Simulation summary

AlMgLa2O6 (R-3, rhombohedral)
functional: DFT-r2SCAN
mean atoms-in-molecules (AIM) basin volume for La: 17.2 Å3
mean atoms-in-molecules (AIM) basin volume for Mg: 4.2 Å3
mean atoms-in-molecules (AIM) basin volume for Al: 3.1 Å3
mean atoms-in-molecules (AIM) basin volume for O: 12.4 Å3

PtFeO4 (I4_1md, tetragonal)
functional: r²SCAN+U
mean atoms-in-molecules (AIM) basin volume for Fe: 7.5 Å3
mean atoms-in-molecules (AIM) basin volume for Pt: 11.8 Å3
mean atoms-in-molecules (AIM) basin volume for O: 11.2 Å3

La3As2O7Cl (P4_2/mnm, tetragonal)
functional: DFT-r2SCAN
mean atoms-in-molecules (AIM) basin volume for La: 18.6 Å3
mean atoms-in-molecules (AIM) basin volume for As: 20.0 Å3
mean atoms-in-molecules (AIM) basin volume for O: 14.2 Å3
mean atoms-in-molecules (AIM) basin volume for Cl: 31.1 Å3

C12H17NS (P2_1, monoclinic)
functional: r²SCAN+rVV10
mean atoms-in-molecules (AIM) basin volume for C: 9.6 Å3
mean atoms-in-molecules (AIM) basin volume for H: 6.7 Å3
mean atoms-in-molecules (AIM) basin volume for N: 13.2 Å3
mean atoms-in-molecules (AIM) basin volume for S: 25.5 Å3

PuBiRb2Se4 (P2/m, monoclinic)
functional: r²SCAN+rVV10
mean atoms-in-molecules (AIM) basin volume for Rb: 28.6 Å3
mean atoms-in-molecules (AIM) basin volume for Bi: 24.3 Å3
mean atoms-in-molecules (AIM) basin volume for Pu: 22.0 Å3
mean atoms-in-molecules (AIM) basin volume for Se: 37.6 Å3

C32H36N8O2Tl2 (P-1, triclinic)
functional: r²SCAN+rVV10
mean atoms-in-molecules (AIM) basin volume for Tl: 21.1 Å3
mean atoms-in-molecules (AIM) basin volume for C: 10.8 Å3
mean atoms-in-molecules (AIM) basin volume for O: 16.4 Å3
mean atoms-in-molecules (AIM) basin volume for N: 13.3 Å3
mean atoms-in-molecules (AIM) basin volume for H: 6.3 Å3

Ir4MoTi5 (P4/mmm, tetragonal)
functional: DFT-r2SCAN
mean atoms-in-molecules (AIM) basin volume for Ti: 9.1 Å3
mean atoms-in-molecules (AIM) basin volume for Mo: 19.5 Å3
mean atoms-in-molecules (AIM) basin volume for Ir: 21.3 Å3

ScPd5 (P-62m)
functional: DFT-r2SCAN
mean atoms-in-molecules (AIM) basin volume for Sc: 9.9 Å3
mean atoms-in-molecules (AIM) basin volume for Pd: 16.6 Å3

Mg3Rb4H10 (Cmce, orthorhombic)
functional: DFT-r2SCAN
mean atoms-in-molecules (AIM) basin volume for Rb: 28.4 Å3
mean atoms-in-molecules (AIM) basin volume for Mg: 5.9 Å3
mean atoms-in-molecules (AIM) basin volume for H: 15.1 Å3

SnZnTi6 (Pm-3, cubic)
functional: DFT-r2SCAN
mean atoms-in-molecules (AIM) basin volume for Ti: 14.4 Å3
mean atoms-in-molecules (AIM) basin volume for Zn: 22.4 Å3
mean atoms-in-molecules (AIM) basin volume for Sn: 27.7 Å3

BiMg2CaAs (P3m1, trigonal)
functional: r²SCAN+rVV10
mean atoms-in-molecules (AIM) basin volume for Ca: 15.1 Å3
mean atoms-in-molecules (AIM) basin volume for Mg: 7.4 Å3
mean atoms-in-molecules (AIM) basin volume for Bi: 54.4 Å3
mean atoms-in-molecules (AIM) basin volume for As: 47.2 Å3

CaCuP (P63/mmc)
functional: DFT-r2SCAN
mean atoms-in-molecules (AIM) basin volume for Ca: 13.1 Å3
mean atoms-in-molecules (AIM) basin volume for Cu: 16.1 Å3
mean atoms-in-molecules (AIM) basin volume for P: 25.7 Å3

C11H12CoN2O4 (P-1, triclinic)
functional: r²SCAN+rVV10
mean atoms-in-molecules (AIM) basin volume for N: 13.3 Å3
mean atoms-in-molecules (AIM) basin volume for H: 6.4 Å3
mean atoms-in-molecules (AIM) basin volume for Co: 9.9 Å3
mean atoms-in-molecules (AIM) basin volume for C: 8.3 Å3
mean atoms-in-molecules (AIM) basin volume for O: 15.0 Å3

Fr2DyAgCl6 (Fm-3m)
functional: r²SCAN+rVV10
mean atoms-in-molecules (AIM) basin volume for Fr: 41.6 Å3
mean atoms-in-molecules (AIM) basin volume for Ag: 18.8 Å3
mean atoms-in-molecules (AIM) basin volume for Dy: 14.8 Å3
mean atoms-in-molecules (AIM) basin volume for Cl: 31.1 Å3

FeNiRhIr (Pmm2)
functional: DFT-r2SCAN
mean atoms-in-molecules (AIM) basin volume for Fe: 9.6 Å3
mean atoms-in-molecules (AIM) basin volume for Ni: 10.1 Å3
mean atoms-in-molecules (AIM) basin volume for Rh: 14.9 Å3
mean atoms-in-molecules (AIM) basin volume for Ir: 16.5 Å3

Ag2Pd2Mg3 (C2/m, monoclinic)
functional: DFT-r2SCAN
mean atoms-in-molecules (AIM) basin volume for Mg: 5.9 Å3
mean atoms-in-molecules (AIM) basin volume for Pd: 26.2 Å3
mean atoms-in-molecules (AIM) basin volume for Ag: 23.1 Å3

Ga9Ag2Mg3 (Immm, orthorhombic)
functional: DFT-r2SCAN
mean atoms-in-molecules (AIM) basin volume for Mg: 7.3 Å3
mean atoms-in-molecules (AIM) basin volume for Ag: 20.7 Å3
mean atoms-in-molecules (AIM) basin volume for Ga: 21.0 Å3

TaNbP (Pnma)
functional: DFT-r2SCAN
mean atoms-in-molecules (AIM) basin volume for Ta: 15.0 Å3
mean atoms-in-molecules (AIM) basin volume for Nb: 15.0 Å3
mean atoms-in-molecules (AIM) basin volume for P: 17.3 Å3

Au4Y (I4/m, tetragonal)
functional: DFT-r2SCAN
mean atoms-in-molecules (AIM) basin volume for Y: 13.4 Å3
mean atoms-in-molecules (AIM) basin volume for Au: 20.6 Å3

Pd2ZrSrSb2 (P-3m1, trigonal)
functional: DFT-r2SCAN
mean atoms-in-molecules (AIM) basin volume for Sr: 20.5 Å3
mean atoms-in-molecules (AIM) basin volume for Zr: 14.6 Å3
mean atoms-in-molecules (AIM) basin volume for Pd: 21.9 Å3
mean atoms-in-molecules (AIM) basin volume for Sb: 31.5 Å3

MnSb2Te4 (C2/m)
functional: r²SCAN+rVV10
mean atoms-in-molecules (AIM) basin volume for Mn: 14.1 Å3
mean atoms-in-molecules (AIM) basin volume for Sb: 26.7 Å3
mean atoms-in-molecules (AIM) basin volume for Te: 37.7 Å3

VCuFrF6 (Imma, orthorhombic)
functional: r²SCAN+U
mean atoms-in-molecules (AIM) basin volume for Fr: 40.7 Å3
mean atoms-in-molecules (AIM) basin volume for Cu: 8.7 Å3
mean atoms-in-molecules (AIM) basin volume for V: 7.7 Å3
mean atoms-in-molecules (AIM) basin volume for F: 14.2 Å3

lithium orthotitanate (Cmcm, orthorhombic)
functional: DFT-r2SCAN
mean atoms-in-molecules (AIM) basin volume for Li: 3.0 Å3
mean atoms-in-molecules (AIM) basin volume for Ti: 8.2 Å3
mean atoms-in-molecules (AIM) basin volume for O: 17.2 Å3

Ga12IrCa4 (Im-3m, cubic)
functional: DFT-r2SCAN
mean atoms-in-molecules (AIM) basin volume for Ca: 13.2 Å3
mean atoms-in-molecules (AIM) basin volume for Ir: 25.3 Å3
mean atoms-in-molecules (AIM) basin volume for Ga: 20.6 Å3